First-principles data

We ran GGA-PBE on rhombohedral NiCaO2 [R-3m] and found that its conduction-band effective mass is 1.40 m₀.
When θ-Al2O3 [C2/m] is calculated with GGA-PBE, the conduction-band effective mass is 0.37 m₀.
We ran LAK on Cd7ZnSe8 [P3m1] and found that its conduction-band effective mass is 0.13 m₀.
We ran r2SCAN+rVV10 on orthorhombic AgK2SbS4 [Fddd] and found that its conduction-band effective mass is 0.39 m₀.
We ran DFT-LDA on defect chalcopyrite Al2HgTe4 (pressure: 4 GPa) and found that its conduction-band effective mass is 0.23 m₀.
When tetragonal AlGaAg2S4 [I-4] is calculated with r2SCAN meta-GGA, the conduction-band effective mass is 0.21 m₀.
When rhombohedral GaInY2O6 [R3] is calculated with LAK, the conduction-band effective mass is 0.37 m₀.
When monoclinic CdSiO3 [C2/m] is calculated with GGA-PBE, the conduction-band effective mass is 0.28 m₀.
When trigonal Pd3P2S8 [P-3m1] (-0.5% equibiaxial strain in (0001)) is calculated with rev-vdW-DF2, the conduction-band effective mass is 1.03 m₀.
We ran PBE+D3(BJ) on NaAgO [I4/mmm] and found that its conduction-band effective mass is 0.52 m₀.
We ran WC on WMoS2Se2 [P3m1] and found that its conduction-band effective mass is 0.53 m₀.
When trigonal ZnCdS2 [P3m1] ([0001] axis strained by +2%, remaining dimensions unchanged) is calculated with GGA-PBEsol, the conduction-band effective mass is 0.13 m₀.